Within r2SCAN+rVV10//rev-vdW-DF2, the reaction Ti(CH3)2(Cp)* → Ti(CH3)(Cp)* + CH3* on Si/Ti-terminated Ti5Si3(0001) (remark: the same calculation in rev-vdW-DF2 missed its lab check; run without spin, with rev-vdW-DF2's change with spin added; the program warned about an electronic state; the barrier may be far too high, as the path may not begin at the reactant's lowest pose) is found to have an E$_{TS}$ − E$_{IS}$, with the adsorbed reactant as initial state of 0.49 eV.